Computed values

Formula; Space group; Case; Method; Remark; Result
amorphous InGaZnO4; -; "O atom (bonded to 2 Ga and 1 Zn; 2.68 Å from the defect) at an O vacancy (charge +2; the missing O was bonded to 2 Ga and 1 Zn; nearest metals Ga at 1.6 Å, Zn at 1.9 Å, Zn at 2.5 Å, Ga at 2.8 Å and Zn at 3.1 Å)"; r2SCAN; "such values missed their lab check; a learned potential made the glass; includes a lasting rearrangement of the glass"; "nuclear quadrupole coupling constant C_Q of ¹⁷O 4.68 MHz; ηQ 0.45"
amorphous indium gallium zinc oxide with an atomic ratio of In:Ga:Zn = 5:1:6; -; "Zn atom (bonded to 4 O; 3.50 Å from the defect) at an O vacancy holding one H (charge -1; as H on metal; the missing O was bonded to 2 In and 2 Zn; nearest metals In at 1.6 Å, In at 1.9 Å, In at 2.5 Å, Zn at 2.5 Å and Zn at 2.8 Å)"; LAK on r2SCAN geometries; "such values missed their lab check; a learned potential made the glass; it may ionize in a larger cell; metals trap two of the electrons, and in HSE06 such forms are almost never as stable as charge +1; includes a lasting rearrangement of the glass; the sign means little, as η is near 1"; ⁶⁷Zn quadrupolar coupling constant C_Q 10.7 MHz
elementary step O2* → 2 O* on TiN(100) with mixed N/Ti termination; -; -; RPBE//rev-vdW-DF2; not checked against measurements; ΔE_rxn (species adsorbed separately) -3.46 eV
amorphous oxide of In and Ga in the atomic ratio 1:1; -; "In atom (neighbours O at 2.11, 2.12, 2.14, 2.15 and 2.28 Å; nearest metal Ga at 3.15 Å; 4.41 Å from the defect) at an O vacancy (charge +1; the missing O was bonded to 1 In and 2 Ga; nearest metals Ga at 1.9 Å, Ga at 2.0 Å, In at 2.5 Å, In at 2.9 Å and Ga at 3.2 Å)"; HSE06 on r2SCAN geometries; "not checked against measurements; a learned potential made the glass; it may ionize in a larger cell; this method's Ga and In couplings were 30 to 70% too small in two measured radicals; the isotropic part lacks core polarization; this form is never the stable one in HSE06"; "A_iso(¹¹⁵In) 125 MHz; smallest-magnitude principal value of the ¹¹⁵In hyperfine tensor 122 MHz; principal ¹¹⁵In hyperfine coupling constant of intermediate magnitude 123 MHz; ¹¹⁵In hyperfine coupling tensor principal component (largest in magnitude) 132 MHz"
cubic Rh; Fm-3m; relaxed (111)[11-2] shear, constant hydrostatic P = 8 GPa, stress and strain measured from the pressurized state; r2SCAN; -; strain enthalpy at 17.5% shear strain 140.0 meV per atom
abstraction reaction VOCl3 + H → VOCl2 + HCl in the gas phase; -; -; PW6B95-D3(BJ)//ωB97X-D3(BJ); "the same calculation in ωB97M-V missed its lab check on activation energies; a lower saddle may exist"; activation enthalpy at 298 K relative to the separated reactants on the doublet surface 9.5 kJ/mol
gaseous OsI4; -; name: osmium tetraiodide; ωB97M-V//ωB97X-D3(BJ); -; "quintet-state electronic energy relative to the singlet state 0.22 eV; electronic energy difference (triplet minus singlet) 0.29 eV"
gaseous TiH3Cl; -; name: chlorotrihydridotitanium; binary-encounter-Bethe (BEB) theory on Hartree-Fock orbitals with an ωB97M-V threshold; "not checked against measurements; Hartree-Fock's electronic state may differ from DFT's"; "kiz (Maxwellian, Te = 2 eV) 1.4e-16 m³/s; kiz (Maxwellian, Te = 3 eV) 1.5e-15 m³/s; kiz (Maxwellian, Te = 5 eV) 1.1e-14 m³/s; kiz (Maxwellian, Te = 10 eV) 5.8e-14 m³/s"
W(110) (clean surface); -; "bis(ethylbenzene)molybdenum adsorbed on a full inhibitor layer of butanethiol (bound by BuSH → C4H9* + S* + ½ H2; 2.7 per nm²), less one molecule per cell,, cell footprint 1.48 nm²"; r2SCAN+rVV10; "not checked against measurements; a structure isn't fully relaxed"; E_ads of the molecule (negative = bound) -1.23 eV
gas-phase reaction MoCl5 + SiH3NHSiH3 → Mo(N(SiH3)2)Cl4 + HCl; -; "second reactant: a molecular model of an imide bridge; surface modeled: silicon nitride"; ωB97M-V//ωB97X-D3(BJ) (ωB97X-V for some structures); not checked against measurements; activation enthalpy at 298 K relative to the separated reactants on the doublet surface 30.0 kJ/mol
amorphous SiO2 with 4.1×10¹⁴ OH/cm²; -; "reaction [C8H10O2Si]H* + RuO4 → [C8H10O2Si]ORuO2(OH)* at a full inhibitor layer of trimethoxy(phenyl)silane (bound by SiPh(OMe)3 + H* → SiC8H11O2* + CH4O; 2.1 per nm²), less one molecule per cell,, 1.45 nm² supercell, gas pressure 10 Pa"; transition-state theory on HSE06-D3(BJ)//r2SCAN+rVV10; "not checked against measurements; a lower path may exist; its electronic state is in doubt; one patch of a glass that a learned potential made; the reference layer relaxed to a lower form; the slab has a lower form; with estimated vibrations"; "log₁₀ of the net reaction rate per surface site (s⁻¹) at 150 °C, side reactions ignored -5.1; log₁₀ of the net reaction rate per surface site (s⁻¹) at 250 °C, side reactions ignored -4.1; log₁₀ of the net reaction rate per surface site (s⁻¹) at 350 °C, side reactions ignored -3.3"
the gas-phase reaction SbMe2(NEtMe) → SbMe2 + NEtMe; -; -; r2SCAN-D4//PBE0-D3(BJ); not checked against measurements; ΔH_diss(298 K) of the bond 194.2 kJ/mol
Al-substituted rutile TiO2 (8-f.u. supercell, 2 Al_Ti, 1 oxygen vacancy); -; film orientation: (110), biaxial strain: +2%, space group: Cm, configuration: lowest in energy found, axes: ideal rutile with a ≤ b, conditions: single domain, 0 K, fixed strain; PBEsol; "the same calculation in r2SCAN+rVV10 missed its lab check; the cell is polar, so this may be a frozen ferroelectric's response; undoped rutile TiO2 comes out much too soft"; "smallest principal component of the static permittivity tensor 34.3; second-largest principal static dielectric constant 49.7; maximum principal static relative permittivity 66.5"
isolated neutral Nb–Hg atom pair; -; lowest electronic state found, relative to the separated-atom limit; scalar-relativistic r2SCAN; not checked against measurements; "interatomic potential energy U(r) at r = 0.35 Å 10973.6 eV; interatomic potential energy U(r) at r = 0.4 Å 7551.3 eV; interatomic potential energy U(r) at r = 0.45 Å 5274.2 eV; interatomic potential energy U(r) at r = 0.5 Å 3756.9 eV; interatomic potential energy U(r) at r = 0.6 Å 2056.9 eV; interatomic potential energy U(r) at r = 0.7 Å 1201.7 eV"
Ti-substituted Pca2₁ ZrO2, 6.25% of cation sites; -; Zr30Ti2O64 SQS supercell, one configuration, matched to the polar phase's (001) plane at -2% biaxial strain, own lowest-energy orientation; PBEsol; not checked against measurements; energy relative to the polar orthorhombic Pca2_1 film -18.9 meV per formula unit
protonolysis reaction SiCl4(g) + N2H4(g) → SiCl3NHNH2(g) + HCl(g); -; -; PW6B95-D3(BJ)//ωB97X-D3(BJ); the same calculation in ωB97M-V missed its lab check on activation energies; activation enthalpy ΔH‡ at 298 K for the singlet pathway from isolated reactants 57.3 kJ/mol